Simulation summary

Compound; System; Theory; Remark; Result
clean Ru(0001) surface; "reaction SiH3(NiPr2) → SiH2(NiPr2)* + H* (SiH3(NiPr2) = (diisopropylamino)silane) at a full inhibitor layer of aniline (bound by aniline → C6H6N* + ½ H2; 1.9 per nm²), less one molecule per cell,, lateral cell area: 1.57 nm²"; rev-vdW-DF2//r2SCAN+rVV10; "not checked against measurements; other bonds change too"; reaction energy from the separated reactants to the adsorbed products -3.99 eV
CH₃* + O* → CH₂* + OH* step on the (321) surface of Mo; -; r2SCAN+rVV10//rev-vdW-DF2; not checked against measurements; ΔE_rxn (species adsorbed separately) 0.69 eV